Compound  Space group  Theory  ΔE<sub>mix</sub> vs. Imm2 HfSi<sub>6</sub>C<sub>7</sub> and Imm2 HfGe<sub>6</sub>C<sub>7</sub> [meV atom⁻¹]
HfSi<sub>3</sub>Ge<sub>3</sub>C<sub>7</sub>  Cm, No. 8  GGA-PBEsol  3.504